Computed values

With HISS, we obtain for an N vacancy with added S near the interface of SiO2 on Si3N4 (1.1 Å into the amorphous SiO2 from interface 1) (remark: one site in one model; shallow levels aren't counted) an equilibrium charge state for E<sub>F</sub> = E<sub>VBM</sub> of a-Si<sub>3</sub>N<sub>4</sub> of 1 e and a stable charge state at the CBM of amorphous Si<sub>3</sub>N<sub>4</sub> of -1 e.